{"compound": "Pb2CdSeTe2", "space_group": "P-3m1", "system": "As on the Te site (As(Te)), 1-in-8 replacement", "method": "SCAN", "remark": "doubtful: it includes the strain energy of another functional's geometry", "substitution energy E_sub [eV]": 1.41}
{"compound": "Nb3VTe8", "space_group": "R-3m", "system": "sheet, 2 layers", "method": "r²SCAN+D3(BJ)", "remark": "not the ground state", "net magnetic moment μ [Bohr magnetons per atom]": 0.23}
{"compound": "Ni2CuTeS5", "space_group": "Cm", "method": "SG4", "density of electronic states g(E) within roughly 0.4 eV on either side of the Fermi level [states/eV per atom]": 0.561}
{"compound": "ZrNiSi2", "space_group": "Cmcm", "system": "(100) surface, 9.2 Å film", "method": "HSE06 hybrid DFT", "remark": "doubtful: it includes the strain energy of another functional's geometry", "surface energy per unit area [J/m^2]": 1.92}
{"compound": "lead tin oxide (PbSnO3)", "space_group": "C2/m", "system": "(100) surface plane, 12.5 Å thick film", "method": "MVS", "IP [eV]": 6.79}
{"compound": "intermetallic Ti2Nb2MoNi", "space_group": "P4mm", "method": "rVV10", "remark": "doubtful: it includes the strain energy of another functional's geometry", "mixing energy relative to Ti4MoNi and Nb4MoNi in the P4/mmm structure [meV/atom]": -17.28}
{"compound": "silver gold vanadium sulfide (Ag2AuVS4)", "space_group": "I-42m", "system": "(100) surface plane, 5.5 Å thick film", "method": "GGA-PBEsol", "IP [eV]": 5.79}
{"compound": "intermetallic Ti5In3", "space_group": "P63/mcm", "system": "neutral N in an interstitial position (N(i)), supercell of 32 atoms", "method": "r²SCAN+SOC", "density of electronic states g(E) within roughly 0.4 eV on either side of the Fermi level [states/eV per atom]": 1.035}
{"compound": "SnGe3Si", "space_group": "P1", "system": "neutral Ge-site vacancy (V(Ge)) (next to 4 Sn), supercell of 30 atoms", "method": "GGA-PBEsol", "average outward displacement of the defect's nearest neighbors [angstrom]": -0.482, "largest host-atom relaxation distance [angstrom]": 0.532}
{"compound": "(110)-oriented intermetallic Pd5Ag4Zn surface", "space_group": "P4/mmm", "system": "8.0 Å thick film", "method": "rev-vdW-DF2", "E_vac − E_F [eV]": 4.96}
{"compound": "intermetallic Sc2Cu2Zn", "space_group": "P4/mbm", "system": "In on the Zn site (In(Zn)), 1-in-6 replacement", "method": "GGA-PBEsol", "density of electronic states g(E) within roughly 0.4 eV on either side of the Fermi level [states/eV per atom]": 0.795}
{"compound": "WSi3O8", "space_group": "Immm", "method": "r²SCAN+rVV10", "remark": "doubtful: it includes the strain energy of another functional's geometry", "mixing energy relative to SiO2 and WO2 in the P42/mnm structure [meV/atom]": 200.4}
{"compound": "Sr3Sn2O7", "space_group": "Cmcm", "system": "S substituting for O (site 2 of 4), 1 in 14", "method": "DD-RSH-CAM", "computed largest E_g near the Fermi energy [eV]": 3.821, "computed energy separation between the highest filled and lowest empty states [eV]": 3.821}
{"compound": "(100)-oriented PdNiGeSi surface", "space_group": "Pmn21", "system": "6.7 Å thick film", "method": "GGA-PBEsol", "surface energy per unit area [J/m^2]": 1.56}
{"compound": "(110)-oriented intermetallic Sc4ZrAg5 surface", "space_group": "P4/mmm", "system": "7.1 Å thick film", "method": "HSE06 hybrid DFT", "E_vac − E_F [eV]": 3.59}
{"compound": "MgIrO4", "space_group": "Pnc2", "system": "P substituting for O (next to 2 Ir and 1 Mg), 1 in 16", "method": "HSE06 hybrid DFT", "remark": "doubtful: the cells may be in different spin or electronic states, so their differences needn't come from the stated change", "density of electronic states g(E) within roughly 0.4 eV on either side of the Fermi level [states/eV per atom]": 0.275}
{"compound": "CuNi2GeO6", "space_group": "R3", "method": "PBEsol+DMFT", "computed E_g [eV]": 1.14}
{"compound": "(10-10)-oriented intermetallic Sc3Pt2Ga3 surface", "space_group": "P-62m", "system": "6.1 Å thick film", "method": "mTASK", "remark": "doubtful", "density of electronic states g(E) within roughly 0.2 eV on either side of the Fermi level [states/eV per atom]": 0.545}
{"compound": "VSiC2", "space_group": "P3m1", "system": "neutral C-site vacancy (v(C)) (site 1 of 6), supercell of 48 atoms", "method": "r2SCAN meta-GGA", "density of electronic states g(E) within roughly 0.4 eV on either side of the Fermi level [states/eV per atom]": 0.367}
{"compound": "potassium silver gold sulfide (K2AgAuS2)", "space_group": "C2/m", "system": "(010) surface plane, 6.3 Å thick film", "method": "HSE06 hybrid DFT", "computed smallest valence-to-conduction band gap at the same k-point [eV]": 3.060}
{"compound": "lanthanum palladium gallium silicide (LaPdGa2Si)", "space_group": "Imm2", "method": "WC", "remark": "doubtful: it includes the strain energy of another functional's geometry", "formation enthalpy [eV per atom]": -0.76}
{"compound": "magnesium mercury selenide (Mg3HgSe4)", "space_group": "Pmn21", "system": "Bi on the Hg site (Bi(Hg)), 1-in-4 replacement", "method": "MGGAC", "net spin magnetisation per cell [μB]": 0.992, "max. atomic spin moment m_s [μB]": 0.415}
{"compound": "iridium fluoride (IrF4)", "space_group": "Fdd2", "system": "(010) surface plane, 11.9 Å thick film", "method": "GGA-PBEsol", "net magnetic moment μ [Bohr magnetons per atom]": 0.36}
{"compound": "Zr2NbSe6", "system": "Te substituting for Se (next to 1 Nb and 2 Zr) in a sheet, 1 in 18", "method": "r²SCAN+D3(BJ)-ATM", "substitution energy E_sub [eV]": 0.80}
{"compound": "intermetallic La5Ga2Sn", "space_group": "I4/mcm", "system": "neutral La-on-Ga antisite defect (La(Ga)), supercell of 32 atoms", "method": "BEEF-vdW", "density of electronic states g(E) within roughly 0.4 eV on either side of the Fermi level [states/eV per atom]": 1.153}
{"compound": "AgTeI", "space_group": "C2/m", "system": "(110) surface, 11.7 Å film", "method": "PET-OMat-S (machine-learned potential)", "surface energy per unit area [J/m^2]": 0.22}
{"compound": "beryllium zinc sulfide (BeZnS2)", "space_group": "Pmn21", "method": "GLLB-SC", "CBM effective mass [mₑ]": 0.42}
{"compound": "(110)-oriented intermetallic Mg2RhAu surface", "space_group": "P4/mmm", "system": "6.9 Å thick film", "method": "r2SCAN meta-GGA", "surface energy per unit area [J/m^2]": 1.31}
{"compound": "(110)-oriented intermetallic MgSc2Co surface", "space_group": "P4/mmm", "system": "8.8 Å thick film", "method": "DFT-LDA", "E_vac − E_F [eV]": 3.71}
{"compound": "(100)-oriented intermetallic NiAgCu2 surface", "space_group": "I4/mmm", "system": "5.6 Å thick film", "method": "r²SCAN+rVV10", "surface energy per unit area [J/m^2]": 1.94}
{"compound": "(010)-oriented intermetallic Pd6AuZn2 surface", "space_group": "Fmmm", "system": "10.9 Å thick film", "method": "HSE06 hybrid DFT", "remark": "doubtful: it includes the strain energy of another functional's geometry", "surface energy per unit area [J/m^2]": 1.42}
{"compound": "Y6AsSe5", "space_group": "C2/m", "system": "Cl on the Se site (Cl(Se)) (site 2 of 3), 1-in-15 replacement", "method": "r²SCAN+rVV10+SOC", "density of electronic states g(E) within roughly 0.4 eV on either side of the Fermi level [states/eV per atom]": 0.457}